First-principles data

Q: What does r2SCAN+rVV10 give for FeCoRhSbAs4 (Cc)?
A: The enthalpy of formation is -0.30 eV/atom.

Q: What does r2SCAN+rVV10 give for Zn3Mn2Sb4 (P2_1, monoclinic) (remark: the magnetic order is undecided)?
A: The magnetization M is 0.83 Bohr magnetons per atom.

Q: What does r2SCAN+rVV10 give for CuAu5Se3 (P1)?
A: The formation energy ΔEcp relative to the most competing phases is 28 meV atom⁻¹ and the DOS(EF) is 0.32 per eV per atom.

Q: What does r2SCAN meta-GGA give for Al5NiMg (P2/m, monoclinic)?
A: The density is 3.20 g/cm^3, the formation energy ΔEcp relative to the most competing phases is 9 meV atom⁻¹, the atomization energy per atom is 3.71 eV/atom and the DOS(EF) is 0.30 per eV per atom.

Task: estimate the r2SCAN meta-GGA result for Ti3Mn2N5 (C2/m, monoclinic).
Answer: V/N 9.9 Å³/atom

Q: What does HSE06 hybrid DFT give for Fe11O16 (Pm, monoclinic)?
A: The density is 4.87 g/cm^3 and the formation energy ΔEcp relative to the most competing phases is 67 meV atom⁻¹.

Task: estimate the r2SCAN+U+rVV10 result for Cu2FeAlRh2O7 (R3m).
Answer: modulus of rigidity 52 GPa and modulus of elasticity in tension 144 GPa

Task: estimate the r2SCAN+rVV10 result for TiHfCrO7 (Pbcm, orthorhombic).
Answer: magnetization M 0.00 Bohr magnetons per atom

Task: estimate the r2SCAN+rVV10 result for VY2Te5 (P-1, triclinic) (remark: the magnetic order is undecided).
Answer: magnetization M 0.25 Bohr magnetons per atom

Task: estimate the r2SCAN+rVV10 result for LiO3 (lithium ozonide) (Imm2, orthorhombic).
Answer: density 2.40 g/cm^3, formation energy ΔEcp relative to the most competing phases 106 meV atom⁻¹ and atomization energy per atom 3.23 eV/atom

Task: estimate the r2SCAN meta-GGA result for LuO (P-3m1).
Answer: enthalpy of formation -3.11 eV/atom

Q: What does r2SCAN+rVV10 give for Ga4BaC5 (P2_1/m, monoclinic)?
A: The V/N is 16.0 Å³/atom.